Calculated properties

1. clean (110) facet of W, reaction Al(iBu)3 → C12H26Al* + H* (by C-H scission; Al(iBu)3 = triisobutylaluminium) at a full inhibitor layer of aniline (bound by aniline → C6H6N* + ½ H2; 2.7 per nm²), 1.48 nm² surface unit cell: r2SCAN+rVV10 QTAIM charge of the reacting C atom at the transition state -0.21 e, QTAIM charge of the reacting H atom at the transition state -0.15 e
2. a-HfO2 slab with 6.7 surface OH per nm², HfCl4 adsorbed on a full inhibitor layer of butyl(dimethylamino)dimethylsilane (bound by SiMe2(nBu)(NMe2) + H* → SiC6H15* + C2H7N; 2.5 per nm²), 1.19 nm² surface unit cell: transition-state theory on optB88-vdW//r2SCAN+rVV10 (remark: not checked against measurements; one patch of a glass that a learned potential made; with estimated vibrations) Arrhenius parameter E_a of molecular desorption at 250 °C 0.58 eV, log10 k_des (k_des in s⁻¹) for desorption of the intact molecule at 150 °C 9.5, log10 k_des (k_des in s⁻¹) for desorption of the intact molecule at 250 °C 10.9, log10 k_des (k_des in s⁻¹) for desorption of the intact molecule at 350 °C 11.7